Compound & Space group & Functional & Density [g/cm³] & Energy above competing phases [meV/atom] & Cohesive energy [eV/atom] \\
\hline
orthorhombic Rb2TiTe2Se & Cmc21, #36 & r2SCAN+rVV10 & 4.09 & 54 & 3.56 \\